compound	symmetry	system	lab value	functional	remark	result
BCo₂LaSn₂	P4/mmm	in the unit cell of LaCo₂Ga₂B	-	r²SCAN	without LO-TO splitting	highest optical phonon frequency at Γ 508 1/cm
fluorite-type PtAl2	Fm-3m	-	-	vdW-DF-C09	without LO-TO splitting	highest optical phonon frequency at Γ 301 1/cm
ordered PbS₀.₂₅Se₀.₅Te₀.₂₅	P4/mmm	-	-	ωB97X	-	calculated lowest direct band-gap energy E_dir 4.227 eV
PtMo2S3Se3	P3m1	-	-	PET-OMat-S (machine-learned potential)	doubtful: it includes the strain energy of another functional's geometry	formation energy from the elements -0.40 eV per atom
ordered Mg₀.₅Zn₀.₅O	P4̄m2	(001) in-plane biaxial strain of -3%	-	MS2	-	energy relative to the unstrained structure 7.036 meV per atom; mean in-plane stress (negative in compression) -3.229 GPa
Hg2Zn3SSe4	R3m	+3.6% biaxial strain in the (11-20) plane, other dimensions held	-	r²SCAN	without LO-TO splitting	highest optical phonon frequency at Γ 277 1/cm
Ti2VC2Si	P63mc	-	-	PET-OMAD-S (machine-learned potential)	-	Hill-averaged shear modulus G_H 133.3 GPa; Young's modulus (Voigt–Reuss–Hill average) 325.1 GPa; C11 333.8 GPa; C12 106.6 GPa; C13 128.7 GPa; C33 341.7 GPa
Ga4N3P	P3m1	-	-	HSEsol	-	average volume per atom 13.0 Å3/atom
Ag2GeS3	Cmc21	-	formation enthalpy -198 kJ/mol, or -0.342 eV/atom (298 K, EMF)	PET-OMat-S (machine-learned potential)	-	formation energy from the elements -0.24 eV per atom
CrGeF6	R-3	-	-	r²SCAN	doubtful: this method may have relaxed the cell to another structure than the given one; without LO-TO splitting	highest optical phonon frequency at Γ 643 1/cm
Rb2TiF4Cl2	C2/m	-	-	DFT-LDA	doubtful	hole effective mass (harmonic mean over directions) 2.362 m_0
CoGa₃Ni₂	P4/mmm	-	-	GGA-PBEsol	-	electronic density of states near the Fermi level (within about 0.2 eV) 0.552 states/eV per atom
RuCu3Al4	Cmmm	-	-	HSE12s+SOC	-	calculated band-gap energy 0.00 eV
Ni₂PdSn₄	R3̄m	at 16 gigapascals	-	GGA-PBEsol	-	electronic density of states near the Fermi level (within about 0.2 eV) 0.297 states/eV per atom
MgZn5Te6	P3m1	+1.6% biaxial strain in the (10-10) plane, other dimensions held	-	PET-OMat-S (machine-learned potential)	-	energy relative to the unstrained structure 4.385 meV per atom; mean in-plane stress (negative in compression) 1.421 GPa
FeInMn₂	P4/mmm	-	-	AM05	-	net magnetic moment μ 1.86 μB/atom